Calculated properties

| Formula | System | Theory | Remark | Shift of the top interface's electron barrier from the stoichiometric interface's [eV] |
|---|---|---|---|---|
| tetragonal PbTiO₃(001) thin film (space group P4mm) with platinum (001) top and bottom electrodes shorted together | 17 cation planes thick, ending in TiO2, fcc Pt strained to fit the film, abrupt single-domain model, with Sn in place of all the outermost cations at its top interface, polarized toward the top interface | PBEsol on r²SCAN+rVV10 geometries | not checked against measurements; carriers spilled into the film in r2SCAN+rVV10, so barriers and fields reflect a pinned band edge, not the interface | 1.97 |
| wurtzite Al₀.₆₇Sc₀.₃₃N(0001) capacitor with short-circuited Pt(111) electrodes | 8 cation planes thick, ordered alloy with zigzag chains of the rarer cation, fcc Pt strained to fit the film, single domain, with 1 N added for each outermost cation at its top interface, polarized away from the top interface | TASK on r²SCAN+rVV10 geometries | not checked against measurements; an interface reacted | 0.43 |